Computed values

r2SCAN gives ZrO2 in P42/nmc (tetragonal structure, in tension along [001], other stresses relaxed) (remark: this method missed its lab check; in r2SCAN an instability sets in before the peak) an ideal tensile strength (ITS, first local maximum in true stress) of 18.1 GPa and a σ_ideal/E of 0.063.
RPBE predicts that an ordered alloy with Mg on 1 of 16 Si sites in Si in Fd-3m (neutral Si15Mg cell of symmetry F-43m, in tension along [111], other stresses relaxed) (remark: not checked against measurements; earlier instabilities weren't tested) has an ideal tensile strength (ITS, first local maximum in true stress) of 13.3 GPa, an ε_eng at peak tensile stress of 17.5 % and a relative change in theoretical tensile strength σth vs. the pure host of -27.6 %.
HSE06 on r²SCAN geometries gives ordered S-for-N substitution (1 per 8 N sites) in AlN in P63mc (B4 parent lattice, cell formula Al8N7S, cell symmetry P3m1, total charge 0, tensile axis [0001], uniaxial stress conditions) (remark: not checked against measurements; earlier instabilities weren't tested) an ideal tensile strength (ITS) estimate at the critical strain from r2SCAN of 30.5 GPa.
RPBE predicts that Zr substituting for Ni at the Σ9 (221)[1-10] symmetric tilt grain boundary in CsCl-type NiAl (Zr boundary coverage Γ = 1/(0.25 nm²), extension normal to the boundary at 0 K with the in-plane lattice clamped, bicrystal with 56 sites, least width 4.0 Å and 14 Å between adjacent boundaries) (remark: not checked against measurements; a lower structure of the boundary may exist; a rearranged structure's, as it gave way in part first, so it may depend much on the loading steps; usually a few % past an instability) has a maximum normal stress in a first-principles tensile test of 16.7 GPa.
r2SCAN predicts that ZrN in Fm-3m (under uniaxial tension along [100], all other stress components relaxed) (remark: this method missed its lab check; in r2SCAN an instability sets in before the peak) has an ideal tensile strength (ITS, first local maximum in true stress) of 30.1 GPa and a σ_ideal/E of 0.061.
HSE06 on r²SCAN geometries gives ordered Sc-for-Ga substitution (1 per 8 Ga sites) in GaAs in F-43m (cell formula Ga7ScAs8, SG F-43m, charge 0, tensile axis [111], other σij = 0) (remark: not checked against measurements; a rough estimate, from a coarse k-mesh; earlier instabilities weren't tested) an ideal tensile strength (ITS) estimate at the critical strain from r2SCAN of 10.7 GPa.
RPBE gives NiSi in Pnma (structure type MnP, lattice parameters b < a < c, [110] tensile test under uniaxial stress conditions) (remark: the same calculation in r2SCAN missed its lab check; not well converged with the k-mesh, so an early peak may not be real) an ideal tensile strength (ITS, first local maximum in true stress) of 17.3 GPa.
RPBE predicts that an ordered alloy with B on 1 of 16 Ge sites in Ge in Fd-3m (neutral Ge15B cell of symmetry F-43m, in tension along [111], other stresses relaxed) (remark: not checked against measurements; earlier instabilities weren't tested) has an ideal tensile strength (ITS, first local maximum in true stress) of 11.0 GPa, an ε_eng at peak tensile stress of 15 % and a relative change in theoretical tensile strength σth vs. the pure host of 0.9 %.
r2SCAN predicts that TaN in P-6m2 (WC-type structure, under a constant hydrostatic pressure of 8 GPa, in tension along [2-1-10], other stresses relaxed, stress and strain counted from the hydrostatic state) (remark: not checked against measurements) has an ideal tensile strength (ITS, first local maximum in true stress) of 70.9 GPa and an ε_eng at peak tensile stress of 22.5 %.
RPBE gives InP in F-43m (in tension along [221], other stresses relaxed) (remark: the same calculation in r2SCAN missed its lab check) an ideal tensile strength (ITS, first local maximum in true stress) of 9.34 GPa.
PBEsol gives Si substituting for Mo at the Σ5 (310)[001] symmetric tilt grain boundary in bcc Mo (one Si atom per 0.31 nm² of boundary, pulled along its normal at 0 K with the lateral lattice held, 52-site bicrystal 5.2 Å across at its narrowest with boundaries 13 Å apart) (remark: not checked against measurements; usually a few % past an instability) a maximum normal stress in a first-principles tensile test of 30.0 GPa.
r2SCAN predicts that Al in Fm-3m (pulled along [100] under a steady isostatic pressure of 4 GPa, otherwise free to deform, stress and strain zeroed after pressurization) (remark: not checked against measurements; in r2SCAN an instability sets in before the peak) has an ideal tensile strength (ITS, first local maximum in true stress) of 19.3 GPa and an ε_eng at peak tensile stress of 35 %.